Within r2SCAN, tetragonal InLaY2O (No. 123) is found to have a calculated bandgap of 0.00 eV.
tetragonal Al4Ir5RuMo2 (No. 139) (+0.8% uniaxial strain parallel to [100]) was studied in PBEsol, where its calculated bandgap equals 0.00 eV.
Within r2SCAN, tetragonal ZrSiO4 (No. 119) is found to have a calculated bandgap of 3.78 eV. When ZrSiO4 (amorphous) is measured, the band gap is 6.0 eV.
Cd3S2Se (Immm) (at 1 GPa) was studied in WC, where its calculated bandgap equals 0.00 eV.
Within DD-RSH-CAM, Ag4Au2TaNbSe4S4 (Pmm2) is found to have a calculated bandgap of 2.68 eV.
Within HSE12s, tetragonal AgNiTi2 (No. 123) (in the unit cell of Sc2NiAg) is found to have a calculated bandgap of 0.00 eV.
Within HSE06, hexagonal InLa2N (No. 194) is found to have a calculated bandgap of 0.00 eV.
c-BN (biaxially strained by +2.4% in the (110) plane, cell otherwise fixed) was studied in DD-r2SCANH, where its calculated bandgap equals 6.37 eV. When unstrained BN (zincblende, F-43m) is measured, the band gap is 6.4 eV (300 K, indirect).
Within HISS, monoclinic Pd3Hg2 (No. 12) is found to have a calculated bandgap of 0.00 eV.
CaP2N4 (Cc) was studied in HSE06, where its calculated bandgap equals 5.00 eV.
Within HSE06, tetragonal GaCd2NaO4 (No. 121) is found to have a calculated bandgap of 2.48 eV.
Within mBEEF, trigonal CdGaCsBr6 (No. 149) (in the unit cell of CsScCdBr6) is found to have a calculated bandgap of 2.98 eV.
4H-SiC (No. 186) (under biaxial strain of -1.5% in the (10-10) plane) was studied in r2SCAN+D3(BJ), where its calculated bandgap equals 2.57 eV. Experiment gives unstrained SiC (4H, P63mc) a band gap of 3.2 eV (indirect).
Within mBJ, brownmillerite In2Sr2O5 (No. 46) (under biaxial strain of -2.4% in the (100) plane) is found to have a calculated bandgap of 2.54 eV.
triclinic ordered Cs0.75Rb0.25AsH (No. 1) (at 3 gigapascals) was studied in LDA, where its calculated bandgap equals 0.34 eV.
SrPb2SnTe4 (P2/m) was studied in HSE06, where its calculated bandgap equals 0.99 eV.